{"compound": "amorphous-phase InGaZnO4", "system": "Ga atom (bonded to 4 O; 3.32 Å from the defect) at an O vacancy holding two H (charge +2; as one H on metal and a hydroxyl; the missing O was bonded to 3 In and 1 Zn; nearest metals In at 1.8 Å, Zn at 2.0 Å, In at 2.4 Å, In at 2.6 Å and Ga at 3.5 Å)", "method": "r²SCAN", "remark": "not checked against measurements; a learned potential made the glass; includes a lasting rearrangement of the glass; without the cell's charged background, about 0.2 eV higher per unit of positive charge; with the core hole its sign may differ", "Ga 1s BE shift (initial state only) vs. mean Ga BE of the defect-free film [eV]": 0.01, "initial-state Ga 1s core-level binding energy shift relative to the same atom in the defect-free structure [eV]": 0.20}
{"compound": "Ru(0001) with adsorbed CH3C(C)CCH2", "method": "RPBE//rev-vdW-DF2", "remark": "the same calculation in rev-vdW-DF2 missed its lab check", "ΔE_form (ref. CH4(g) and H2(g)) [eV]": 5.52}
{"compound": "noncrystalline SiO2 surface with 4.1 OH per 100 Å²", "system": "etch step (*O)SiF3 + COF2(g) → *OCOF + SiF4(g) (COF2 breaking the last Si-O back bond; once the site has reacted with 2 HF), at the Si that starts bonded to F at 1.56, F at 1.57, F at 1.57 and O at 1.60 Å, whose 1.60 Å bond breaks, 1.45 nm² cell", "method": "HSE06-D3(BJ)//r²SCAN+rVV10", "remark": "r2SCAN+rVV10 missed its lab check on barriers; one patch of a glass that a learned potential made; one site of one small amorphous model; the surface is metastable, as it has a lower form", "activation energy from the adsorbed state [eV]": 1.92, "TS energy relative to isolated reactants [eV]": 1.52, "energy barrier for the back reaction from the adsorbed product complex [eV]": 1.95, "overall energy barrier (largest increase from any state to a subsequent one, including desorption) [eV]": 1.92}
{"compound": "isolated slab with 12 metal-atom layers built from bulk ferroelectric Pca21 HfO2 in the (011) orientation", "system": "polar axis c, bare", "method": "PBEsol on r²SCAN+rVV10 geometries", "remark": "not checked against measurements; includes the effect of the field from its faces' net charge; it may have no barrier to the lower form; only metastable", "surface excess energy per unit area relative to the parent crystal, averaged over both sides [J m⁻²]": 1.995, "relative energy ΔE referenced to monoclinic P21/c bulk [meV per cation]": 445.4}